{"compound": "BaCaCuH5", "space_group": "Ama2", "method": "r2SCAN+rVV10", "formation energy [eV/atom]": -0.5}
{"compound": "trigonal La₃Ga₃Al₂HfO₁₄", "space_group": "P321", "method": "r2SCAN meta-GGA", "formation energy [eV/atom]": -3.1}